Simulation summary

crystal; space group; system; method; remark; a_iso(²⁷Al) [MHz]; ²⁷Al anisotropic hyperfine constant b (A∥ = a + 2b) [MHz]
wurtzite AlN; -; Co-for-Al substitution, charge 0, spin 2, about Cs symmetry, nucleus: Al with 4 N at 1.89 to 1.91 Å, 3.06 Å from the atom with the most spin; r2SCAN on HSE06 geometries; the isotropic part lacks core polarization; 3.50; 0.91
α-Al2O3; R-3c; Y on Al's site next to a vacancy of Al, charge 0, spin 1/2, about C1 symmetry, nucleus: Al with 6 O at 1.86 to 1.94 Å, 1.89 Å from the atom with the most spin; DD-PBE0 on HSE06 geometries; "a lower, rearranged state exists; the isotropic part lacks core polarization"; -19.6; 1.15